DFT results

Crystal & Space group & System & Theory & Remark & Average displacement of first-nearest-neighbor atoms away from the defect site [angstrom] & Greatest distance moved by any host atom [angstrom] \\
\hline
Rb$_{2}$TeSe$_{2}$ & No. 9 & neutral tellurium vacancy, 30-atom cell & r2SCAN & - & 0.515 & 0.604 \\
TiWCN & No. 143 & neutral titanium vacancy (site 3 of 3), 36-atom cell & r2SCAN & - & 0.085 & 0.125 \\
Au$_{12}$Ag$_{3}$Ga & No. 123 & neutral gold vacancy (site 5 of 5), 32-atom cell & r2SCAN & - & -0.095 & 0.475 \\
Ti$_{3}$MnRh$_{4}$ & No. 123 & neutral titanium vacancy (next to 4 Mn, 8 Rh and 2 Ti), 32-atom cell & PBEsol & not the ground state & -0.003 & 0.111 \\
FeB-type HfSi & - & neutral silicon vacancy, 32-atom cell & r2SCAN & - & -0.021 & 0.103 \\
In$_{4}$AlP$_{2}$Sb$_{3}$ & No. 1 & neutral phosphorus vacancy (next to 4 In), 30-atom cell & r2SCAN & - & -0.319 & 0.734 \\
Ge$_{2}$Si$_{5}$C & No. 156 & neutral germanium-on-silicon antisite defect (site 2 of 5), 32-atom cell & r2SCAN & - & 0.029 & 0.045 \\
TiMoNi$_{4}$Si$_{9}$ & No. 8 & neutral nickel vacancy (site 4 of 4), 45-atom cell & r2SCAN & - & -0.095 & 0.289 \\